Calculated properties

Task: estimate the HSE06 on r²SCAN geometries result for an H atom (neighbours Zn at 1.76 Å (which has 3 O), In at 1.82 Å (4 O); nearest O at 2.58 and 2.67 Å) at an O vacancy holding one H (charge +1; as H on metal; the missing O was bonded to 3 In and 1 Zn; nearest metals In at 1.8 Å, In at 2.5 Å, In at 2.8 Å, In at 2.9 Å and Zn at 3.0 Å) in amorphous InGaZnO4 of low density (5.53 g/cm³) (remark: such values missed their lab check, which had only other elements; a learned potential made the glass).
Answer: C_Q(²H) 0.067 MHz and quadrupolar asymmetry 0.26